* wurtzite Zn0.67Mg0.33O with yttrium substituted on 4.17% of cation sites and a compensating cation-vacancy concentration of 2.08% of cation sites, σ = 0, single SQS configuration, Zn29Mg16Y2O48: GGA-PBEsol (remark: not checked against measurements) static dielectric constant in the c-plane, strain-clamped 8.00, ε_zz (static, z ∥ c) at constant strain 10.23
* amorphous SiO2 with 4.1 OH groups/nm², N atom (in C3H8HfN; bonded to 2 C and Hf) of the adsorbed product of the step O-H* + (O)2Hf(NEtMe)2* → (O)3Hf(NEtMe)* + HNEtMe (earlier: Hf(NEtMe)4 binds at O-H and loses NEtMe as HNEtMe, then the grafted group loses NEtMe as HNEtMe to another O-H), surface coverage 0.69 nm⁻²: r2SCAN ΔSCF on r2SCAN+rVV10 geometries (remark: its lab check passed, but had no case like this; one small patch, and a learned potential made the glass; the surface is metastable, as it has a lower form; the product may have lower forms) N 1s XPS peak position on a binding-energy scale zeroed at the adsorbate-free surface's vacuum level and calibrated with one measured line 403.68 eV
* the gas-phase dissociation MoHF3⁻ → MoF3⁻ + H: ωB97M-V//ωB97X-D3(BJ) (remark: not checked against measurements; a ground state's spin is unsure) reaction energy for dissociation at 0 K 2.74 eV
* thermal ALD of CoSi2 on Si-terminated CoSi2(111) from Co(tmeda)Cl2, then SiH2Cl2, doses: 10 Pa for 2 s then 100 Pa for 10 s, with 5 s purges, tmeda: tetramethylethylenediamine: a mean-field microkinetic model on optB88-vdW//rev-vdW-DF2 (worse than guessing on published processes) (remark: this model missed its lab check; growth from the precursor alone may be false; the precursor already loosens a ligand as it lands; the model has no sink for the precursor's carbon, so any that stays limits growth; some by-products' volatility is assumed; saturation is unsure, as dense layers rebuild the surface; self-limited growth, off the film's composition) net GPC (Co, 300 °C) 3.1 atoms/nm², net GPC (Si, 300 °C) 3.1 atoms/nm²
* SiO2 on Si(001) (model 2), Si atom (bonded to 4 Si at 2.33 to 2.35 Å; 3.1 Å from the defect's centre; 6.5 Å into the Si from the interface) at interstitial H (charge +1; 7.3 Å into the Si from the interface) in a stack: r2SCAN ΔSCF on HSE06 geometries (remark: atoms' shifts narrowly missed their lab check; one small model of the interface; the frozen core made Si's shifts 12% too large in test molecules) Si 2p BE shift vs. the same atom without the defect 0.43 eV
* isolated Zr⁰–Sn⁰ atom pair, lowest unrestricted SCF solution located: scalar-relativistic Hartree-Fock (remark: unlike r2SCAN's) twice the total spin projection (2S_z) at 0.4 Å 4, twice the total spin projection (2S_z) at 0.45 Å 4, twice the total spin projection (2S_z) at 2.2 Å 4
* a-Al2O3/a-In3GaZn2O8 interface with a nearby oxygen vacancy, d = 0.4 Å from interface 2 into a-Al2O3, first shell 2 Al / 2 Zn: HSE06 hybrid DFT (remark: one site in one model; one charge is only metastable; a lower structure may be missing; this method missed its lab check; includes rebonding) ΔQ between the relaxed geometries of charge states +2 and 0 18.3 amu^½ Å
* 5-layer stack of WS2 in AbA CaC AbA BaB AbA stacking, stacking written from the bottom layer up, anion sites capitalized: HSE06-D3(BJ) on r2SCAN+rVV10 geometries (remark: not checked against measurements) electrostatic potential jump from the vacuum below to the vacuum above -1.2 mV, out-of-plane dipole moment per unit area P_2D (positive upward) -0.011 pC/m
* CpH adsorbed on Mo/N-terminated β-Mo2N(001): detailed balance with unit sticking on optB88-vdW//rev-vdW-DF2 (remark: the same calculation in rev-vdW-DF2 missed its lab check on binding energies) log10 of the rate constant for desorption in s⁻¹ at 200 °C -9.2, log10 of the rate constant for desorption in s⁻¹ at 300 °C -4.3, log10 of the rate constant for desorption in s⁻¹ at 400 °C -0.9
* InGaZnO4 (amorphous, low density, 5.24 g/cm³), O atom (bonded to 2 Ga and 1 Zn; 3.70 Å from the defect) at interstitial H (charge -1; as a hydroxyl; nearest metals Zn at 2.6 Å, In at 2.7 Å, In at 2.7 Å, Ga at 3.0 Å and Ga at 3.3 Å): r2SCAN meta-GGA (remark: such values missed their lab check; a learned potential made the glass; metals trap two of the electrons, and in HSE06 such forms are almost never as stable as charge +1; includes a lasting rearrangement of the glass) nuclear quadrupole coupling constant C_Q of ¹⁷O 5.77 MHz, quadrupolar asymmetry parameter η_Q 0.43
* interstitial H in amorphous Ga-Zn-O with an Ga/Zn atomic ratio of 1/2, mean value over the sites: r2SCAN + transition-state theory (remark: a learned potential made the glass; not checked against measurements) log10 proton-transfer rate constant (s⁻¹) at 100 °C, O–H···O → O···H–O, lowest-barrier hop, q = +1 6.2, log10 proton-transfer rate constant (s⁻¹) at 250 °C, O–H···O → O···H–O, lowest-barrier hop, q = +1 8.2, log10 proton-transfer rate constant (s⁻¹) at 400 °C, O–H···O → O···H–O, lowest-barrier hop, q = +1 9.3
* Cu(CH3N(CH3)CH2C(CH3)O) moiety bound to the (111) face of elemental copper: rev-vdW-DF2 (remark: this method missed its lab check) ΔE_f (vs. Cu(s), CH4(g), H2O(g), NH3(g), H2(g)) 4.73 eV
* the gas-phase reaction Sc(NEtMe)3 + NH3 → Sc(NH2)(NEtMe)2 + HNEtMe: ωB97M(2)//PBE0-D3(BJ) (remark: not checked against measurements; the saddle lies below the separated products; the reactants first form a complex; the barrier from the reactants' complex may be much higher) ΔH‡ (298 K), one step, relative to separated reactants -58.3 kJ mol⁻¹
* Ti-doped monoclinic Hf0.5Zr0.5O2 (P21/c) with 3.12% of cation sites substituted, σ = 0, single SQS configuration, Zr16Hf15TiO64: HSE06 hybrid DFT (remark: not checked against measurements) shortest axis of the pseudocubic unit cell 5.129 angstrom, middle pseudocubic lattice parameter 5.176 angstrom, longest edge of the pseudocubic cell 5.308 angstrom
* cubic diamond (C), substitutional Cd: HSE06 hybrid DFT zero-phonon energy for electron capture at a centre of charge 0 2.79 eV, E_rel (e⁻ capture at q = 0) 0.10 eV, mean phonon energy ħω for electron capture at q = 0 117 meV, lower bound on the electron–phonon coupling strength (Huang–Rhys S) for electron capture at defect charge 0 0.8, classical NMP barrier (e⁻ capture, initial charge state 0) 19.12 eV, peak photon energy emitted if electron capture by the 0 charge state is radiative 2.70 eV
* AlHCl* → AlCl* + H* on Rh(111): harmonic transition-state theory on r2SCAN+rVV10//rev-vdW-DF2 (remark: the same calculation in rev-vdW-DF2 missed its lab check on barriers; a bond is so stretched that an adsorbate may be little more than its pieces; the slab's lower magnetic state isn't used) log10(k_f/s⁻¹) at 200 °C 13.0, log10(k_f/s⁻¹) at 300 °C 13.1, log10(k_f/s⁻¹) at 400 °C 13.1
* clean β-Si3N4(0001) surface, surface Si atom (bonded to 3 N, and to O of the adsorbate; 0.2 Å below the adsorbate-free surface's top heavy atom) beside intact adsorbed acetic acid, surface coverage 0.67 nm⁻²: HSE06 ΔSCF on r2SCAN+rVV10 geometries (remark: its lab check passed, but had no case like this; the surface is metastable, as it has a lower form; at best metastable, as a reacted form is lower) Si 2p3/2 XPS peak position on a binding-energy scale zeroed at the adsorbate-free surface's vacuum level and calibrated with one measured line 106.59 eV, silicon 2p3/2 core-electron binding energy shift (ΔCEBE) from the same level in the substrate -0.23 eV
* coincidence interface of Al-terminated θ-CuAl2(001) with two sheets of graphene, 3:20 interface supercell, layers twisted by 15°, graphene lattice strained 3.5% and -0.4%: r2SCAN+rVV10 (remark: an idealized interface; the partner is strained, as a thick film wouldn't be; a lower structure may exist) r_min(Al–C) across the interface 3.50 angstrom, r_min(Cu–C) across the interface 4.48 angstrom
* gas-phase transition state leading from WF6 and cyclic NHSiH2NHSiH2 to W(NHSiH2NHSiH2F)F5, singlet path; second reactant: a molecular model of a silazane ring of two Si; surface modeled: silicon nitride: ωB97X-D3(BJ) forming Si–F bond length 1.96 angstrom, Si–F Mayer bond order (forming bond) 0.43
* amorphous In-Ga-Zn oxide (In:Ga:Zn = 1:1:4), In atom (bonded to 6 O; 3.50 Å from the defect) at interstitial H (charge -1; as H on metal; nearest metals Zn at 1.7 Å, In at 1.8 Å, Zn at 2.6 Å, Ga at 3.2 Å and Zn at 3.2 Å): LAK on r2SCAN geometries (remark: such values missed their lab check, which had only other elements; a learned potential made the glass; usually not the lowest form at this charge) ¹¹⁵In C_Q -344 MHz
* free-standing Hf0.5Zr0.5O2 slab (parent phase: polar orthorhombic Pca21, orientation: (001), cation layers: 4), P along c, Hf and Zr ordered on alternate planes, 1×2 in-plane supercell, transfer of 1 O²⁻ per 53 Å² from the negative side to the positive side: one-shot HSE06 on r2SCAN+rVV10 orbitals and geometries (remark: not checked against measurements; it may have no barrier to the lower form; only metastable; the k-mesh can miss a band edge) E_ea relative to the bulk conduction-band edge (positively polarised face) 3.35 eV, EA (bulk band edge, negative polar face) 2.62 eV
* m-ZrO2(-111) hydroxylated with 4.5 bridging OH nm⁻², reaction O-H* + HfCl4 → O-HfCl3* + HCl at a full inhibitor layer of butanethiol (bound by BuSH + OH* → C4H9S* + H2O; 3.0 per nm²), 1.33 nm² slab cell, gas phase at 10 Pa: transition-state theory on HSE06-D3(BJ)//r2SCAN+rVV10 (remark: not checked against measurements; from a constrained structure, not a true saddle; the products lie above the transition state; with estimated vibrations) log10(net TOF / s⁻¹) at 150 °C, without competing reactions -1.2, log10(net TOF / s⁻¹) at 250 °C, without competing reactions 1.9, log10(net TOF / s⁻¹) at 350 °C, without competing reactions 3.6
* Si(111) with one H on each top Si atom, etch step (*Si)2SiF2 + H2O(g) → (*Si)SiF2(OH) + *SiH (H2O breaking the Si-Si back bond; once the site has reacted with 1 HF), A = 1.15 nm² per surface cell: HSE06-D3(BJ)//r2SCAN+rVV10 (remark: not checked against measurements) adsorption energy of the unreacted molecule (negative = exothermic) -0.20 eV, reaction energy referenced to the separated reactants -0.63 eV
* AlN (space group P63mc), arsenic replacing aluminum at the prismatic stacking fault on the (11-20) plane, 1/2[1-101] translation, in the 0 charge state: r2SCAN meta-GGA Bader charge on As at the site closest to the fault plane 1.29 e, d_NN(As), site closest to fault plane 1.974 angstrom, Q_Bader(As), far from the fault 1.31 e, nearest-neighbor distance of As far from the fault 1.929 angstrom, defect relaxation volume away from the fault, in the bulk-like region 6.8 Å^3